We ran r²SCAN+rVV10 with HSE06 band edges on V(110)/InSe(0001) [P6₃/mmc] (remark: this method failed a lab check: a barrier's change between two metals on one substrate) and found that its electron barrier is 0.573 eV and its hole barrier is 0.549 eV.
When a NdS(100)/Cu₂WS₄(001) stack is calculated with r²SCAN+rVV10, the shortest distance across is 2.84 Å and the interface dipole is -1.98 eV.